Ir (Fm-3m), cleavage through a sheet of In on Ir sites in the (111) plane, 3.91 In per nm² or 1 per 4 primitive cells of the plane, neutral cell, cut between atomic planes 2.22 Å apart / r2SCAN+rVV10 on r2SCAN geometries (remark: not checked against measurements) / change in the rigid work of separation per In atom (from the pure crystal's): -0.94 eV / peak traction (in rigid separation, estimated at r2SCAN's peak opening): 39.6 GPa / relative change in the peak traction (from the pure crystal's, estimated at r2SCAN's peak opening): -12.1 %